Computed values

| compound | symmetry | system | method | remark | result |
|---|---|---|---|---|---|
| CsKHgTe | P4_222, tetragonal | - | WC | doubtful: it includes the strain energy of another functional's geometry | ΔHf -0.72 eV per atom |
| YCo4Ga8 | I4/mmm, tetragonal | point defect Va_Ga^0 (14-fold site), supercell size: 26 atoms | PBEsol | - | electronic density of states near the Fermi level (within about 0.4 eV) 0.714 states/eV per atom |
| TaMo2B2 | P4/mbm | (100) surface, 12.1 Å film | PBEsol | - | workfunction 4.51 eV |
| Ti7CuAl6 | P2/m, monoclinic | point defect Mg_Ti (site 2 of 4), 1 in every 14 substituted | PET-OMat-S (machine-learned potential) | - | ΔE_sub 0.86 eV |
| Hf4Te3SH4Br4 | R3m | - | optPBE-vdW | - | me* 0.62 m_e |
| In3Ga3AsSb5 | P3m1 | neutral In-on-Ga antisite (site 3 of 3), 36-atom cell | B1WC | doubtful | calculated largest energy gap near the Fermi level 0.248 eV; calculated gap between the highest occupied and lowest unoccupied levels 0.248 eV |
| Ca2Pt4Zn3Ga | P-4m2, tetragonal | point defect Va_Pt^0 (site 1 of 3), pure-element reservoirs, 30-atom supercell | HSE06 | doubtful: it includes the strain energy of another functional's geometry | formation enthalpy 1.63 eV |
| SrReO3 | C2/m | (100) surface, 12.3 Å film | HSEsol+SOC | - | calculated smallest direct gap 1.742 eV |